First-principles data

When Hf0.5Zr0.5O2 (polar orthorhombic Pca2₁) doped with Zn on 3.12% of the cation sublattice and charge-balanced by vacancies on 1.56% of O sites (fully relaxed, one Zr16Hf15ZnO63 SQS, uniform shift-across (SA) switching path through Pbcm, O passing through the cation planes) is calculated with HSE06 on r²SCAN+rVV10 geometries, the calculated band gap (at the transition state) is 4.90 eV. When Pca2₁ ZrO2 with 12.5% Ce on the cation sites (σ = 0, Zr28Ce4O64 SQS (one configuration), homogeneous P reversal through P4_2/nmc) is calculated with HSE06 on r²SCAN+rVV10 geometries, the calculated band gap (at the transition state) is 3.99 eV. We ran HSE06 on r²SCAN+rVV10 geometries on the (010) 180° DW in polar Pca21-phase HfO2 (locally Pbca wall with reversed tetragonal pattern and polar layers in register, biaxial strain +1% across the polar axis) (remark: not checked against measurements) and found that its calculated band gap (of a single domain, on the supercell's k-mesh) is 6.10 eV, its calculated band gap (with the walls, on the supercell's k-mesh) is 5.99 eV, its valence band edge relative to a single domain's is -0.01 eV and its conduction band edge relative to a single domain's is -0.12 eV. When wurtzite Al0.75Sc0.25N with Be on 4.17% of the cation sites and O on 4.17% of the anion sites (stress-free, one quasi-random Al34Sc12Be2N46O2 cell) is calculated with LDA (remark: the same calculation in HSE06 missed its lab check), the calculated band gap (counting any defect levels) is 3.35 eV.